Calculated properties

- pristine β-Si3N4(10-10), C atom (in C2H5; bonded to 3 H and C) of reacted ZnEt2 (split into C2H5Zn (on N) and C2H5 (on Si)), areal coverage of 0.76 per square nanometer: PBEsol ΔSCF on r²SCAN+rVV10 geometries (remark: not checked against measurements; other products may be lower) core-level C 1s binding-energy shift (relative to C bonded to 3 H and C in gaseous ZnEt2) 0.02 eV
- ZnO(0001) (wurtzite, hydroxylated, 5.6 bridging OH/nm²), C atom (bonded to 3 H and C; one of 2 alike) of intact adsorbed iPrOH, areal coverage of 0.92 per square nanometer: r²SCAN ΔSCF on r²SCAN+rVV10 geometries (remark: not checked against measurements; the slab has an unscreened polarization field; at best metastable, as a reacted form is lower; a bond of the surface opens) core-level C 1s binding-energy shift (relative to C bonded to 3 H and C in gaseous iPrOH, a mean over 2 such atoms) -1.82 eV, initial-state part of the C 1s shift (relative to C bonded to 3 H and C in gaseous iPrOH, a mean over 2 such atoms) -0.68 eV, final-state (screening) part of the C 1s shift (relative to C bonded to 3 H and C in gaseous iPrOH, a mean over 2 such atoms) -1.14 eV
- SiO2(101) (α-cristobalite, OSiMe3: 2.4 nm⁻², OH: 2.4 nm⁻²), C atom (in a molecule with no bond to the surface; bonded to 3 H and Hf) of intact adsorbed Hf(MeCp)2Me(OMe), areal coverage of 0.61 per square nanometer: HSE06 ΔSCF on r²SCAN+rVV10 geometries (remark: not checked against measurements; one of several forms of this termination) core-level C 1s binding-energy shift (relative to C bonded to 3 H and Hf in gaseous Hf(MeCp)2Me(OMe)) -0.69 eV
- amorphous HfO2 with 6.7 OH per nm², C atom (in C2H6ClSi; bonded to 3 H and Si; one of 2 alike) of reacted SiMe2Cl2 (split into C2H6ClSi (on O) and Cl (on Hf)), coverage 0.84 per nm²: r²SCAN ΔSCF on r²SCAN+rVV10 geometries (remark: not checked against measurements; one small patch, and a learned potential made the glass; other products may be lower) core-level C 1s binding-energy shift (relative to C bonded to 3 H and Si in gaseous SiMe2Cl2) -1.72 eV, initial-state part of the C 1s shift (relative to C bonded to 3 H and Si in gaseous SiMe2Cl2) -0.88 eV, final-state (screening) part of the C 1s shift (relative to C bonded to 3 H and Si in gaseous SiMe2Cl2) -0.84 eV